First-principles data

1. dissociative attachment of a free electron to Al(O)H (gas phase, products AlH⁻ and O): ωB97M-V//ωB97X-D3(BJ) (remark: not checked against measurements) thermochemical threshold E_th(0 K) 5.04 eV
2. diamond (carbon), interstitial Fe atom (Feᵢ), charge state +1, 1 unpaired electron, free-carrier scattering neglected, defect concentration 1 × 10²⁰ cm⁻³: PBEsol (partly with r2SCAN force constants) + T-matrix and Boltzmann transport (remark: the same calculation in r2SCAN missed its lab check on dopants that give free carriers; leaves out scattering by the defect's spin or reorientation; from a small supercell, whose images affect the defect strongly) reduction in lattice thermal conductivity at 300 K 82 %, defect-induced thermal resistivity at 300 K 2.0 m K/kW
3. bare Cu(111) surface, full inhibitor layer of hexafluoroacetylacetone (enol) (bound by Hhfac → C5HO2F6* + ½ H2), in-plane cell area 1.48 nm², areal density of 2.7 molecules/nm²: rev-vdW-DF2//r2SCAN+rVV10 (remark: r2SCAN+rVV10 missed its lab check on layers' densities and losses) average energy change of the reaction per molecule -0.42 eV, reaction energy of putting back the most weakly held molecule -0.41 eV
4. gaseous CF2CCHCCF, p = 10 Pa, p(N₂) = 100 Pa: unimolecular rate theory on r2SCAN-D4//PBE0-D3(BJ) (remark: the same calculation in ωB97M-V missed its lab check on main-group rates; faster routes may be missing) upper bound on the total one-step unimolecular decomposition rate constant, as log10(k/s⁻¹), at 100 °C -26.2, upper bound on the total one-step unimolecular decomposition rate constant, as log10(k/s⁻¹), at 200 °C -17.1, upper bound on the total one-step unimolecular decomposition rate constant, as log10(k/s⁻¹), at 300 °C -11.1, upper bound on the total one-step unimolecular decomposition rate constant, as log10(k/s⁻¹), at 400 °C -6.9, temperature at which the upper bound on the total single-step unimolecular decomposition rate constant reaches 0.01 s⁻¹ 570 °C
5. single Sc atom on Se-deficient freestanding monolayer 1H-WSe₂, one Se atom removed from the top surface: RPBE on r2SCAN+rVV10 geometries (remark: not checked against measurements) through-sheet diffusion barrier from above, starting at the landing site 4.46 eV, out-of-plane diffusion barrier across the sheet from the bottom side, from the landing site 1.76 eV
6. bare Mo(110) surface, diethylzinc adsorbed on a full inhibitor layer of (dimethylamino)trimethylsilane (bound by SiMe3(NMe2) → SiC5H14N* + ½ H2; 2.0 per nm²), less one molecule per cell,, 1.54 nm² supercell: rev-vdW-DF2//r2SCAN+rVV10 (remark: not checked against measurements) adsorption energy of the intact molecule, negative when bound -1.72 eV
7. amorphous Si₃N₄ with 4.3×10¹⁴ cm⁻² NH₂ and 4.3×10¹⁴ cm⁻² NH, reaction Ru(tmm)(CO)3 → Ru(tmm)(CO)2* + CO (Ru(tmm)(CO)3 = tricarbonyl(trimethylenemethane)ruthenium) at a full inhibitor layer of CF3COOH (bound by CF3COOH + NH2* → C2O2F3* + NH3; 3.4 per nm²), less one molecule per cell,, lateral cell area 1.16 nm², under 10 Pa of gas: transition-state theory on optB88-vdW//r2SCAN+rVV10 (remark: not checked against measurements; an unconfirmed saddle; its edge-sharing tetrahedra may be unusually reactive; one patch of a glass that a learned potential made; the slab has a lower form; with estimated vibrations) Arrhenius activation energy E_a with the adsorbed state as initial state, T = 250 °C 1.78 eV, decadic logarithm of the rate coefficient in s⁻¹ for reaction out of the adsorbed state at 250 °C -3.7, log10 of the reverse rate constant in s⁻¹ at 250 °C 7.6, log10 of the reaction probability at 250 °C -13.5
8. aqueous [Sc(C5H7O2)(H2O)5]²⁺, capped trigonal prismatic, singlet, ligand bound by 2 carbonyl O; ligand, in any protonation state: acetylacetonate: ωB97M-V/SMD//B3LYP-D4 with 12 explicit outer waters total IAO charge on the outer water molecules 0.55 e
9. nitrided SiO2 on Si(001), Si atom (bonded to 3 Si at 2.37 to 2.41 Å; 0.0 Å from the defect's centre; 1.0 Å into the Si from the interface) at a Si dangling bond (backed by three Si) (charge -1; 1.0 Å into the Si from the interface) in a stack: HSE06 ΔSCF (remark: atoms' shifts narrowly missed their lab check; one small model of the interface; the frozen core made Si's shifts 12% too large in test molecules) Si 2p XPS chemical shift from the mean binding energy inside the defect-free silicon -1.40 eV
10. amorphous In-Zn oxide (In:Zn = 1:3), Zn atom (bonded to 4 O at 1.89 to 2.07 Å), defect-free, quenched sample 2: DFT (r2SCAN) (remark: such values missed their lab check; a learned potential made the glass) ⁶⁷Zn quadrupole coupling C_Q (eQV_zz/h) -18.3 MHz, η_Q 0.74
11. fluorine-doped silicate glass (SiOF) with 7 at% F (Si₃₆F₈O₆₈ supercell), one Xe atom, diffusion bottleneck in a single cell, its center 2.28 Å from the closest atom of the guest-free glass, closest contact d(Xe–O) = 3.02 Å: PBE0-D3(BJ) on r2SCAN+rVV10 geometries (remark: not checked against measurements; the glass is a bond-switching model) permeation energy barrier ΔE_perm (top of the easiest pathway through the glass, with the free gas as zero) 0.83 eV, diffusion activation energy E_D (maximum along the most favourable pathway through the glass, measured from the most stable site) 1.26 eV
12. P21/c ZrO₂ with 6.25% of the cations replaced by Sm, charge-balanced by O vacancies at 1.56% site concentration, no applied stress, one SQS realization with cell contents Zr₃₀Sm₂O₆₃: DFT (LDA) (remark: not checked against measurements) direction-averaged optical permittivity 5.20
13. gas-phase dissociative ionization e⁻ + SbH2(NMe2) → SbH(NMe2) + H⁺ + 2 e⁻: B2GP-PLYP-D3(BJ)//ωB97X-D3(BJ) (remark: not checked against measurements) thermochemical threshold E_th(0 K) 16.13 eV
14. near-interface Ge dangling bond with three Ge back-bonds at GeO₂/Ge(001), 1.5 Å into the Ge from interface 2, total charge +1, reaction: Ge-H + H on an anion → bare Ge + H2: hybrid DFT (HSE06) (remark: one path at one site in one model; the reactants have a lower arrangement; not checked against measurements) initial-state energy relative to the isolated neutral dangling bond, gas-phase H₂ and a hole at the Ge valence-band maximum -0.32 eV
15. single gas-phase pair of neutral Zr and Os atoms, spin treatment: unrestricted, state: lowest found: scalar-relativistic r2SCAN N↑ − N↓ at 0.9 Å separation 0.00, N↑ − N↓ at 1 Å separation 0.00, N↑ − N↓ at 1.1 Å separation 0.00, N↑ − N↓ at 1.2 Å separation 0.00, N↑ − N↓ at 1.3 Å separation 0.00, N↑ − N↓ at 1.4 Å separation 0.00
16. gaseous methoxo(methyl)bis(methylcyclopentadienyl)zirconium (Zr(MeCp)2Me(OMe)), Zr atom (bonded to O and 11 C), isolated molecule: HSE06 ΔSCF on r2SCAN+rVV10 geometries (remark: its lab check passed, but lacked some of these elements; less sure for a transition metal in a compound) XPS chemical shift of Zr 3d5/2 vs. Zr bonded to 4 Cl in ZrCl₄(g) -3.72 eV
17. interstitial H in amorphous InGaZnO4 of low density (5.24 g/cm³), 168-atom sample no. 4, Fermi level at the conduction band minimum, against ½H2: DFT (r2SCAN) (remark: a learned potential made the glass; not checked against measurements) minimum formation energy among the sites for charge +1 -1.16 eV, most-stable-site formation energy (charge -1, only hydridic H counted at -1) 0.63 eV, formation energy of the charge -1 defect at its most stable site as an OH group with two electrons trapped alongside -0.21 eV
18. bare W(110) surface, reaction [C2H6N]* + Ru(EtCp)2 → EtCp* + [C2H6N]Ru(EtCp) (Ru(EtCp)2 = bis(ethylcyclopentadienyl)ruthenium) at a full inhibitor layer of bis(dimethylamino)dimethylsilane (bound by SiMe2(NMe2)2 → SiC4H12N* + C2H6N*; 1.3 per nm²), 1.48 nm² supercell: optB88-vdW//r2SCAN+rVV10 (remark: not checked against measurements; from a constrained structure, not a true saddle) TS energy relative to separated reactants 3.90 eV, E_a from the adsorbed state 4.80 eV
19. a-InGaZnO (In:Ga:Zn = 5:1:3), O atom (bonded to 4 In; 3.93 Å from the defect) at interstitial H (charge +1; as a hydroxyl; nearest metals In at 2.6 Å, Zn at 2.6 Å, In at 2.6 Å, In at 2.6 Å and In at 2.7 Å): LAK on r2SCAN geometries (remark: such values missed their lab check; a learned potential made the glass) nuclear quadrupole coupling constant C_Q of ¹⁷O 1.98 MHz
20. pristine NiSi(010) in the Pnma setting with b as the smallest lattice parameter, C atom (in C2H5Zn; bonded to 3 H and C) of reacted ZnEt2 (split into C2H5Zn (on Ni and Si) and C2H5 (on Si)), at a coverage of 0.44/nm²: PBEsol ΔSCF on r2SCAN+rVV10 geometries (remark: its lab check passed, but had no case like this; the thin slab distorts; the surface is metastable, as it has a lower form; other products may be lower) BE(C 1s) relative to the Fermi edge with single-line experimental calibration 284.22 eV
21. (0001)-oriented α-Al₂O₃ with a hydroxylated surface (15.3 bridging OH sites/nm²), ordered monolayer of the silanetriol C18H40O3Si (O-H* + R-Si(OH)3 → O-Si(OH)2R* + H2O, R = octadecyl), 5.11 molecules per square nanometre, with 1 in the computational cell: rev-vdW-DF2 (remark: this kind of calculation missed its lab check; such changes were mostly too negative; the silanes aren't cross-linked) surface-dipole contribution to the work function change on coating (vacuum-level step, no band bending) 0.96 eV
22. structurally distorted (100)-oriented cubic TaN with a bare surface, C atom (in CF2; bonded to 2 F, and to Ta of the surface) of reacted CF4 (split into CF2 (on Ta) and 2 × F (on Ta)), at a coverage of 0.65/nm²: PBEsol ΔSCF on r2SCAN+rVV10 geometries (remark: not checked against measurements; the thin slab distorts; the surface is metastable, as it has a lower form; the slab is probably too thin, so it may be 0.4 eV off; other products may be lower) E_B(C 1s) + Φ(adsorbate-free surface) − E_B(C 1s of C bonded to 4 F in gas-phase CF₄) -11.63 eV
23. CH₄/MgO(100) adsorption system with a bare substrate, 0.71 intact molecules per nm²: r2SCAN+rVV10 minimum nonbonded H(ads)···Mg(surf) distance 2.56 Å, largest change in C–H bond distance upon adsorption 0.005 Å
24. ligand substitution [Ru(C₂H₃O₂)(H₂O)₅]²⁺ + C₂H₃O₂⁻ ⇄ [Ru(C₂H₃O₂)₂(H₂O)₄]⁺ + H₂O in aqueous medium, ligand, in any protonation state: acetate: PBE0-D3(BJ)/SMD//B3LYP-D4 with no outer waters (remark: the same calculation in ωB97M-V/SMD missed its lab check; the method's mean absolute error on like measurements is 8.8 log units) log K for binding at 25 °C 13.0
25. WCoB in Pnma, No. 62, r²SCAN geometry, b < a < c setting: r2SCAN + SOC average Fermi velocity 2.73 ×10⁵ m/s
26. nickel in Fm3̄m, No. 225, 1/2⟨110⟩ edge dislocation, dislocation with b = 1/2⟨110⟩ lying along ⟨112⟩ in the (111) slip plane, periodic dipole model, 22 Å between cores: RPBE (remark: not checked against measurements) E/L (core + elastic) 0.801 eV/Å, prelogarithmic energy factor 0.392 eV/Å, excess volume per unit length, ΔV/L 2.7 Å³/Å
27. a-InGaZnO (In:Ga:Zn = 2:2:1), H atom (of a hydroxyl; nearest O at 1.020 and 1.54 Å; its O has In at 2.16 Å (which has 5 O), In at 2.24 Å (6 O), In at 2.30 Å (6 O)) at interstitial H (charge +1; as a hydroxyl; nearest metals In at 2.3 Å, In at 2.6 Å, In at 2.7 Å, In at 2.7 Å and Ga at 3.0 Å): LAK on r2SCAN geometries (remark: such values missed their lab check, which had only other elements; a learned potential made the glass; includes a lasting rearrangement of the glass) NQCC C_Q for ²H 0.149 MHz, η_Q 0.07
28. monoclinic ZrO2 in P21/c, vacancy of Zr, charge -1, spin 1/2, about C1 symmetry, nucleus: Zr with 7 O at 1.92 to 2.75 Å, 2.75 Å from the atom with the most spin: PBEsol on HSE06 geometries (remark: the state is in doubt) e²qQ/h (⁹¹Zr) -63.1 MHz, ∫(ρ↑ − ρ↓) dV over the atom's Voronoi cell -0.004 electrons
29. a-Ga-Zn-O (cation ratio Ga:Zn = 2:1), Ga atom (bonded to 4 O; to 5 O without the defect; 2.34 Å from the defect) at an O vacancy holding two H (charge +2; as one H on metal and a hydroxyl; the missing O was bonded to 3 Ga; nearest metals Ga at 1.6 Å, Ga at 2.0 Å, Ga at 2.3 Å, Zn at 3.1 Å and Ga at 3.2 Å): LAK on r2SCAN geometries (remark: such values missed their lab check; a learned potential made the glass) ⁷¹Ga quadrupolar coupling constant C_Q -19.3 MHz
30. *Al(CH₃)₃ decomposition to *Al(CH₃)₂ + *CH₃ over the Al-terminated (001) facet of θ-phase CuAl₂ with acetylacetonate (acac) preadsorbed at 2.2 nm⁻², 1.83 nm² cell, acac: acetylacetonate: r2SCAN+rVV10//rev-vdW-DF2 (remark: the same calculation in rev-vdW-DF2 missed its lab check on clean surfaces' barriers; the layer has a lower arrangement that the search missed; the layer rearranges into a higher form than its reference, and a lower one may exist; the barrier may be too low, as DFT didn't follow the whole path; getting through the layer probably has a higher barrier; it binds differently on the clean surface; the clean surface's cell may differ in width) coverage-induced shift of the transition-state energy from its clean-surface value, both relative to the gas phase 1.36 eV
31. BuNH2 adsorbed on amorphous HfO2 with 6.7 OH per nm², 0.84 intact molecules per nm²: r2SCAN+rVV10 (remark: one small patch, and a learned potential made the glass) net atoms-in-molecules (Bader) charge on the adsorbate 0.06 e, vacuum-level change caused by the adsorbate -0.36 eV
32. iridium in Fm3̄m, No. 225, Si on Ir's site at the 1/2⟨110⟩ edge dislocation, b = 1/2⟨110⟩, ξ ∥ ⟨112⟩, (111) glide plane, defect repeated periodically every 9.4 Å along the line: r2SCAN on PBEsol geometries (remark: this method missed its lab check in other metals) binding energy to the dislocation (positive = attractive) 0.96 eV